compound	case	theory	remark	transition-state energy relative to the separated reactants [eV]	activation barrier from the adsorbed state [eV]
bare Cu(111)	reaction [C2H3O2]* + Ru(dmbd)(CO)3 → [C2H3O2]Ru(dmbd)(CO)2* + CO (Ru(dmbd)(CO)3 = tricarbonyl(2,3-dimethylbutadiene)ruthenium) at a full inhibitor layer of acetic acid (bound by AcOH → C2H3O2* + ½ H2; 6.7 per nm²), less one molecule per cell,, 1.48 nm² cell	r2SCAN+rVV10	not checked against measurements; an unconfirmed saddle	1.44	2.07
β-Si3N4(0001) with 6.0 OH/nm² and 6.0 NH/nm²	reaction O-[C3H9Si]* + Ru(EtCp)2 → O-Ru(EtCp)* + [C3H9Si]EtCp (Ru(EtCp)2 = bis(ethylcyclopentadienyl)ruthenium) at a full inhibitor layer of (dimethylamino)trimethylsilane (bound by SiMe3(NMe2) + H* → SiC3H9* + C2H7N; 2.0 per nm²), less one molecule per cell,, 1.50 nm² cell	ωB97M-V//r2SCAN+rVV10	not checked against measurements; from a constrained structure, not a true saddle; the slab has a lower form	4.73	5.96